Calculated properties

We ran r2SCAN+rVV10 on the etch step *Ti + *NH2 + HF(g) → *Ti-F + NH3(g) (HF turning NH2 into NH3; once the site has reacted with 2 HF) on bare TiN(100) (1.16 nm² cell) and found that its equilibrium length of the newly formed Ti-F bond in the optimized product structure is 2.39 Å.

We ran r2SCAN+rVV10 on the etch step *TiF + *O + HF(g) + H2O(g) → *TiF-F + *O-H + H2O(g) (HF splitting its H-F bond over TiF and O, with H2O as the proton's relay) on fluorinated anatase TiO2(001), with 4.7 terminal F per nm² (periodic surface cell, 1.28 nm² in area) and found that its equilibrium length of the newly formed Ti-F bond in the optimized product structure is 1.77 Å and its equilibrium length of the newly formed O-H bond in the optimized product structure is 0.97 Å.